[r²SCAN] amorphous InGaZnO4 of low density (4.75 g/cm³), O atom (bonded to 1 In, 1 Ga and 1 Zn; 2.87 Å from the defect) at an O vacancy holding one H (charge -1; as H on metal; the missing O was bonded to 2 In and 1 Ga; nearest metals Ga at 1.7 Å, In at 1.9 Å, Ga at 3.3 Å, Zn at 3.6 Å and In at 3.7 Å) (remark: not checked against measurements; a learned potential made the glass; it may ionize in a larger cell; metals trap two of the electrons, and in HSE06 such forms are almost never as stable as charge +1; without the cell's charged background, about 0.2 eV higher per unit of positive charge; with the core hole its sign may differ): O 1s binding energy shift in the initial-state approximation, relative to the O mean in the pristine film = -0.40 eV, initial-state oxygen 1s core-electron binding energy minus that of the same atom without the defect = -0.64 eV